Compound & Symmetry & Functional & Shear elastic modulus [GPa] & E [GPa] \\
\hline
Li2NiHfO4 & P2/m & r2SCAN+U & 67 & 169 \\
BeCrNdB$_3$ & No. 65 & r2SCAN & 139 & 318 \\
Sn$_3$As$_2$Se & No. 71 & r2SCAN & 27 & 72 \\
Al$_3$YO$_6$ & No. 15 & r2SCAN & 90 & 230 \\
CoO$_4$Ta & I4$_1$md & r2SCAN+U & 104 & 269 \\
NbMg$_2$O$_2$F$_3$ & No. 31 & r2SCAN & 83 & 203 \\
Ti$_3$LaSr$_2$O$_9$ & No. 165 & r2SCAN & 89 & 230 \\
Ir$_3$TlSb$_2$Te$_6$ & No. 12 & r2SCAN & 29 & 73 \\